Co3Pd (#129)
functional: r2SCAN
net magnetic moment μ: 1.5 μB/atom

Tl3Sc5O12 (#1)
functional: r2SCAN
net magnetic moment μ: 0.0 μB/atom

LiCuMg11Zn15Te27 (#160)
functional: r2SCAN
net magnetic moment μ: 0.0 μB/atom

germanium (#63)
functional: r2SCAN+rVV10
net magnetic moment μ: 0.0 μB/atom